First-principles data

Crystal	Space group	System	Method	Remark	Result
W5Ag3	Immm	(100) surface, 8.3 Å film	DFT (LDA)	doubtful: it includes the strain energy of another functional's geometry	γ_surf 2.8 J m-2
Bi2AsTe	R-3m, No. 166	-	HISS	doubtful	density of states within about 0.2 eV of the Fermi energy 0.559 states/eV per atom; Fermi velocity averaged over the Fermi surface 10.13 10⁵ m/s